crystal & space group & theory & result \\
\hline
alpha-Cs2CdI4 & P21/m & r2SCAN+rVV10 & volumetric mass density 4.43 g/cc; energy above the lowest-energy combination of other phases -5 meV atom⁻¹; crystal binding energy relative to isolated atoms 2.59 eV per atom \\
rhombohedral Zr2CBi2 & R-3m & r2SCAN+rVV10 & solar absorption efficiency of a flat surface 44 %; −Re(ε)/Im(ε) at a wavelength of 633 nm 0.00; reflectance R at λ = 633 nm 51 % \\
monoclinic Sr5Mg6Hg4P10 & C2/m & DFT (r2SCAN) & volume 23.4 A^3/atom \\
orthorhombic LuNiCd4 & Cmcm & DFT (r2SCAN) & formation energy from the elements -0.17 eV per atom \\